First-principles data

vapor-phase conversion of Ta(CH3O)2(CH3)3 and Al(CH3)3 into Ta(CH3O)(CH3)4 and Al(CH3O)(CH3)2 by exchange of ligands by ωB97X-D3(BJ) -> r(Ta–C) for the bond formed in the first product 2.17 angstrom, BO_Mayer(Ta–C) of the new bond in product 1 1.06, q_Hirshfeld(Ta) in product 1 0.74 e, distance between the newly bonded Al and O atoms in the second product 1.70 angstrom, MBO of the newly formed Al–O bond in product 2 1.14, charge on the aluminum centre in the second product by Hirshfeld partitioning 0.62 e
the gas-phase protolysis TaH3Cp2 + HCOOH → TaH3(HCOO)Cp + CpH by ωB97X-D3(BJ) -> reacting Ta-C bond length in reactant 1 2.38 angstrom, Mayer bond order in reactant 1 of the Ta–C bond involved in the reaction 2.00, q_Hirshfeld(Ta) in the first reactant 0.25 e, length of the reacting H–O bond in the second reactant 0.97 angstrom, Mayer bond order (MBO) of the reactive H–O bond in the second reactant 0.95